Computed values

Calculations on a substitutional aluminum impurity at the gallium site (Al_Ga) in orthorhombic Ga4Pt5Ba2 (space group Fmmm, no. 69) (substituted fraction x = 1/12) with HSEsol yield a density of states within about 0.4 eV of the Fermi energy of 0.297 states/eV per atom.
With r2SCAN+SOC, we obtain for a substitutional hafnium impurity at the copper site (Hf_Cu) in cubic CuPt7 (space group Fm-3m, no. 225) (substituted fraction x = 1/4) (remark: doubtful) a density of states within about 0.4 eV of the Fermi energy of 1.007 states/eV per atom.
Calculations on Fe3Co (space group Cmmm) with DFT (LDA) yield a density of states within about 0.4 eV of the Fermi energy of 0.611 states/eV per atom, a degree of spin polarisation around EF of -20.68 % and a largest local magnetic moment (spin contribution) of 2.682 μB.
With WC, we obtain for a substitutional germanium impurity at the silicon site (Ge_Si) in orthorhombic Pd4Si (space group Fdd2, no. 43) (12.5% Ge-doped) (remark: doubtful: the cells may differ in a second way, such as a distortion that only some of them made, so their differences needn't come from the stated change) a density of states within about 0.4 eV of the Fermi energy of 0.475 states/eV per atom.
With r2SCAN+D3(BJ), we obtain for Sr2Ir3PtGa4 (space group P-4m2) a density of states within about 0.4 eV of the Fermi energy of 0.348 states/eV per atom.
With hybrid DFT (HSE06), we obtain for Ca2RuZn3 (space group R-3m) a density of states within about 0.4 eV of the Fermi energy of 0.394 states/eV per atom.
With BLYP, we obtain for a neutral N vacancy (site 2 of 4) in Ga3AlN2Sb2 (space group P1) (32-atom cell) a density of states within about 0.4 eV of the Fermi energy of 0.213 states/eV per atom.
With DFT (r2SCAN), we obtain for V substituting for Hf in C14 HfMn2 (space group P63/mmc) (1 in 12) (remark: doubtful) a density of states within about 0.4 eV of the Fermi energy of 0.829 states/eV per atom, a degree of spin polarisation around EF of 28.70 %, a total spin moment per cell of 26.72 μB and a largest local magnetic moment (spin contribution) of 2.280 μB.
Calculations on tetragonal TiMg (space group P4/nmm, no. 129) with DFT-PBEsol yield a density of states within about 0.4 eV of the Fermi energy of 0.683 states/eV per atom.
With HISS, we obtain for tetragonal InLa4Te3 (space group I4/mmm, no. 139) a density of states within about 0.4 eV of the Fermi energy of 0.312 states/eV per atom.
With DFT (r2SCAN), we obtain for hexagonal Sc10Ge3As3 (space group P-62m, no. 189) a density of states within about 0.4 eV of the Fermi energy of 0.670 states/eV per atom.
Calculations on monoclinic Sn3Ag8 (space group C2/m, no. 12) with hybrid DFT (HSE06) yield a density of states within about 0.4 eV of the Fermi energy of 0.262 states/eV per atom.
Calculations on tetragonal Zn2Au2La (space group I4/mmm, no. 139) with r2SCAN-L yield a density of states within about 0.4 eV of the Fermi energy of 0.564 states/eV per atom.
Calculations on a neutral palladium antisite on the tin site (Pd_Sn) in a sheet of SnPd5Te2 (simulation box of 32 atoms) with SOGGA yield a density of states within about 0.4 eV of the Fermi energy of 0.578 states/eV per atom.
Calculations on tetragonal Pd3TiSr2As4 (space group P-4m2, no. 115) with hybrid DFT (HSE06) yield a density of states within about 0.4 eV of the Fermi energy of 0.326 states/eV per atom.
Calculations on BaCo2O3 (space group P2/m) with DFT-PBEsol (remark: doubtful: it relaxed to a cell whose proportions differ from the given one's by over 8%) yield a density of states within about 0.4 eV of the Fermi energy of 0.714 states/eV per atom, a degree of spin polarisation around EF of -60.79 % and a largest local magnetic moment (spin contribution) of 1.113 μB.